We ran HSE06 on r²SCAN+rVV10 geometries on Be-substituted polar orthorhombic Hf₀.₅Zr₀.₅O₂ with Be on 3.12% of cation sites and 1.56% of the O sites vacant to compensate it (Zr₁₆Hf₁₅BeO₆₃ SQS supercell, one configuration, matched to the polar phase's (111) plane at -2% biaxial strain, own lowest-energy orientation) (remark: not checked against measurements) and found that its highest occupied state relative to that of the polar Pca2_1 film (anion alignment) is 0.00 eV and its lowest unoccupied level relative to that of the polar Pca21 film, aligned at the anions is 0.00 eV.